| Crystal | Symmetry | System | Theory | Remark | Result |
|---|---|---|---|---|---|
| amorphous SiO2 of ordinary density, built by bond switching | - | one HCl molecule, at one cell's bottleneck, centred 2.49 Å from the nearest atom of the undisturbed glass, closest contact H to O 2.55 Å, at the transition state | r²SCAN+rVV10 | the glass is a bond-switching model; the gas only turns or shifts at the saddle; the top is approximate, as no saddle converged | net molecular charge (Bader) 0.02 e; length of the intramolecular bond (r_intra) 1.279 Å; Δr_max of the host atoms 0.31 Å; glass strain energy 0.26 eV |
| NiSi(010) (clean surface, Pnma indexing, b = shortest axis) | - | surface Si atom (bonded to H, 4 Ni and Si; 0.1 Å above the adsorbate-free surface's top heavy atom) beside intact adsorbed AlHMe2, surface concentration Γ = 0.89 nm⁻² | r²SCAN+rVV10 | the thin slab distorts; the surface is metastable, as it has a lower form; partly dissociated, with a bond stretched by over 18%; at best metastable, as a reacted form is lower | length of the Si–H bond 1.55 Å; shortest Si-Ni bond distance 2.26 Å; Si-Ni bond length (max) 2.43 Å; Si–Si bond length 2.46 Å |
| MgO | Fm-3m | Li on Mg's site next to Li on Mg's site, charge -1, spin 1/2, about C2v symmetry, nucleus: Mg with 6 O at 2.09 to 2.17 Å, 4.59 Å from the atom with the most spin, mean of 2 alike | r²SCAN on HSE06 geometries | HSE06, which gave the structure, may spread the hole too far | CQ(²⁵Mg) 2.49 MHz; local spin population from Voronoi analysis 0.000 electrons |
| vacancy-compensated Al-doped Pca2₁ Hf₀.₅Zr₀.₅O₂, Al on 12.5% of cation sites and vacancies on 3.12% of O sites | - | epitaxially strained to the (001) plane of the polar phase at 0% biaxial strain, in its own lowest-energy orientation, single Hf₁₄Zr₁₄Al₄O₆₂ SQS | r²SCAN+rVV10 | the best-oriented polar phase is strongly distorted | cell volume normalized per cation site 32.86 Å³; average biaxial film stress σf (compressive negative) 0.2 GPa |